When SrY2Te4 in P2/m, no. 10 is calculated with r2SCAN and r2SCAN+rVV10, the highest polar LO phonon frequency is 206 1/cm.